crystal; case; functional; remark; result
Bi-doped Ge (Fd-3m, 6.8×10²⁰ cm⁻³, 1.56 at.% substitutional Bi); periodic dopants in the neutral charge state, undoped r2SCAN lattice vectors, spin-orbit effects omitted, bottom of the conduction band taken at L; HSE06 on r2SCAN geometries; "this method missed its lab check; the sampled k-points may miss some valleys"; "Fermi energy measured from the top of the valence band 1.075 eV; increase in the optical gap ΔEg,opt 0.401 eV; optical (conductivity) effective mass of electrons 0.170 m₀; unscreened plasma frequency 2.35 eV"
Zr-substituted InGaZnO4 (R3m, 11.1% of the Zn sublattice, 1.4×10²¹ cm⁻³); crystal with separate Ga and Zn layers, neutral dopants in a periodic supercell, undoped r2SCAN lattice parameters, without SOC; r2SCAN; the same calculation in HSE06 missed its lab check; "Fermi energy measured from the top of the valence band 3.720 eV; increase in the optical gap ΔEg,opt 1.978 eV; optical (conductivity) effective mass of electrons 0.640 m₀; unscreened plasma frequency 2.42 eV"
SiGe (F-43m) with P on 0.926% of the Si sites (2.2×10²⁰ cm⁻³); ordered alloy, periodic array of neutral dopants, at the undoped r2SCAN lattice, no spin-orbit coupling; TASK on r2SCAN geometries; the same calculation in HSE06 missed its lab check; "Fermi energy measured from the top of the valence band 1.189 eV; optical (conductivity) effective mass of electrons 0.324 m₀; unscreened plasma frequency 0.961 eV"
F-43m SiGe with [Bi_Ge] = 1.5×10²¹ cm⁻³ (6.25% of Ge sites); ordered alloy, neutral dopants in a periodic supercell, undoped r2SCAN lattice parameters, without SOC; TASK on r2SCAN geometries; "the same calculation in HSE06 missed its lab check; the Fermi level is uncertain; the sampled k-points may miss some valleys"; Fermi energy measured from the top of the valence band 1.323 eV